DFT results

At the r2SCAN and r2SCAN+rVV10 level, Mo₃S₂Se₄ (P3m1, no. 156) shows a max. EO coefficient rij of 1.34 pm/V, a (n³r)_max of 17.7 pm/V and a maximum n³r/ε with ε along the applied field of 3.15 pm/V.

According to r2SCAN, As₂Ca₂Zn (Cmc2₁, no. 36) has a max. EO coefficient rij of 1.08 pm/V, a (n³r)_max of 29.8 pm/V and a maximum n³r/ε with ε along the applied field of 1.79 pm/V.

At the r2SCAN and r2SCAN+rVV10 level, Mg₂Te₃Zn (Cc, no. 9) shows a max. EO coefficient rij of 2.69 pm/V, a (n³r)_max of 37.6 pm/V and a maximum n³r/ε with ε along the applied field of 4.58 pm/V.

At the r2SCAN level, AsAuO₄ (I4̄, no. 82) shows a max. EO coefficient rij of 5.78 pm/V, a (n³r)_max of 52.8 pm/V and a maximum n³r/ε with ε along the applied field of 9.17 pm/V.

According to r2SCAN and r2SCAN+rVV10, HgMg₃Te₄ (P4̄3m, no. 215) has a max. EO coefficient rij of 7.37 pm/V, a (n³r)_max of 116 pm/V, a maximum n³r/ε with ε along the applied field of 11.7 pm/V and a refractive index of 2.508.

According to r2SCAN, lithium gallosilicate bromide sodalite (BrGa₃Li₄O₁₂Si₃) has a max. EO coefficient rij of 0.79 pm/V, a (n³r)_max of 3.25 pm/V, a maximum n³r/ε with ε along the applied field of 0.61 pm/V and a refractive index of 1.603.

At the r2SCAN level, Bi2ZnPdO6 (R3) shows a max. EO coefficient rij of 9.53 pm/V, a (n³r)_max of 235 pm/V and a maximum n³r/ε with ε along the applied field of 7.35 pm/V.

At the r2SCAN level, LaHfO2N (I212121) shows a max. EO coefficient rij of 5.10 pm/V, a (n³r)_max of 71.9 pm/V and a maximum n³r/ε with ε along the applied field of 1.60 pm/V.